First-principles data

We ran PET-OMat-S (machine-learned potential) on Al1 B2 Ga5 In2 P10 (#8) and found that its bulk modulus K is 78 GPa.
We ran rev-vdW-DF2 on Cd on the As site in rhombohedral As2Te3 (1 in 14) and found that its substitution energy E_sub is -0.36 eV.